Simulation summary

Within r2SCAN+rVV10, CuLuTe4Zn2 (R3m) is found to have a bulk modulus of 52 GPa.